{"formula": "Pd6Ba2Sb", "sg": "C2/m", "xc": "r2SCAN", "Ba 5d PDOS at EF (states/eV/Ba atom)": 0.36, "Pd 4d PDOS at EF (states/eV/Pd atom)": 0.43, "Sb 5s PDOS at EF (states/eV/Sb atom)": 0.070, "Sb 5p PDOS at EF (states/eV/Sb atom)": 1.12}
{"formula": "W5Ta4", "sg": "P-3m1", "xc": "r2SCAN", "Ta 5d PDOS at EF (states/eV/Ta atom)": 0.45, "W 5d PDOS at EF (states/eV/W atom)": 0.51}
{"formula": "IrNi6Co5", "sg": "Immm", "xc": "r2SCAN", "Co 3d PDOS at EF (states/eV/Co atom)": 0.66, "Ni 3d PDOS at EF (states/eV/Ni atom)": 0.45, "Ir 5d PDOS at EF (states/eV/Ir atom)": 0.56}
{"formula": "Sn4Ga3InBa2", "sg": "P-4m2", "xc": "r2SCAN", "Sn 5p PDOS at EF (states/eV/Sn atom)": 0.30}
{"formula": "Ga3Ag2Mg2", "sg": "C2/m", "xc": "r2SCAN", "Ag 4d PDOS at EF (states/eV/Ag atom)": 0.047, "Ga 4s PDOS at EF (states/eV/Ga atom)": 0.079, "Ga 4p PDOS at EF (states/eV/Ga atom)": 0.34}
{"formula": "Ni5V4", "sg": "I4/mmm", "xc": "r2SCAN", "V 3d PDOS at EF (states/eV/V atom)": 1.21, "Ni 3d PDOS at EF (states/eV/Ni atom)": 0.65}
{"formula": "Ga3AuLa4", "sg": "Pmm2", "xc": "r2SCAN", "La 5d PDOS at EF (states/eV/La atom)": 0.89, "La 4f PDOS at EF (states/eV/La atom)": 0.096, "Au 5d PDOS at EF (states/eV/Au atom)": 0.089, "Ga 4s PDOS at EF (states/eV/Ga atom)": 0.019, "Ga 4p PDOS at EF (states/eV/Ga atom)": 0.57}
{"formula": "Sc4PTe2S", "sg": "P2/m", "xc": "r2SCAN", "Sc 3d PDOS at EF (states/eV/Sc atom)": 0.78, "P 3p PDOS at EF (states/eV/P atom)": 0.045, "Te 5s PDOS at EF (states/eV/Te atom)": 0.005, "Te 5p PDOS at EF (states/eV/Te atom)": 0.081, "S 3p PDOS at EF (states/eV/S atom)": 0.035}
{"formula": "Sc2HfNb3N6", "sg": "C2/m", "xc": "r2SCAN", "Sc 3d PDOS at EF (states/eV/Sc atom)": 0.24, "Hf 5d PDOS at EF (states/eV/Hf atom)": 0.11, "Nb 4d PDOS at EF (states/eV/Nb atom)": 0.74, "N 2p PDOS at EF (states/eV/N atom)": 0.11}
{"formula": "Al2Ru3Hf", "sg": "P4/mmm", "xc": "r2SCAN", "Hf 5d PDOS at EF (states/eV/Hf atom)": 0.22, "Ru 4d PDOS at EF (states/eV/Ru atom)": 0.96, "Al 3p PDOS at EF (states/eV/Al atom)": 0.20}
{"formula": "SnCe3Cs3S8", "sg": "R-3m", "xc": "r2SCAN+rVV10", "Ce 5d PDOS at EF (states/eV/Ce atom)": 0.095, "Ce 4f PDOS at EF (states/eV/Ce atom)": 3.68, "Sn 5s PDOS at EF (states/eV/Sn atom)": 0.32, "Sn 5p PDOS at EF (states/eV/Sn atom)": 0.012, "S 3p PDOS at EF (states/eV/S atom)": 0.057}
{"formula": "Ga3Ag2", "sg": "C2/c", "xc": "r2SCAN", "Ag 4d PDOS at EF (states/eV/Ag atom)": 0.057, "Ga 4s PDOS at EF (states/eV/Ga atom)": 0.085, "Ga 4p PDOS at EF (states/eV/Ga atom)": 0.32}
{"formula": "Zn2Cu4Y3", "sg": "Amm2", "xc": "r2SCAN", "Y 4d PDOS at EF (states/eV/Y atom)": 1.05, "Cu 3d PDOS at EF (states/eV/Cu atom)": 0.088, "Zn 3d PDOS at EF (states/eV/Zn atom)": 0.009}
{"formula": "ordered LiMg0.25Cd0.75", "sg": "P-4m2", "xc": "r2SCAN", "Cd 4d PDOS at EF (states/eV/Cd atom)": 0.004}
{"formula": "IrNi2MgB", "sg": "P4/mmm", "xc": "r2SCAN", "Ni 3d PDOS at EF (states/eV/Ni atom)": 0.16, "Ir 5d PDOS at EF (states/eV/Ir atom)": 0.14, "B 2p PDOS at EF (states/eV/B atom)": 0.018}
{"formula": "In2YCa2", "sg": "Pnma", "xc": "r2SCAN", "Ca 3d PDOS at EF (states/eV/Ca atom)": 0.40, "Y 4d PDOS at EF (states/eV/Y atom)": 0.76, "In 5s PDOS at EF (states/eV/In atom)": 0.015, "In 5p PDOS at EF (states/eV/In atom)": 0.48}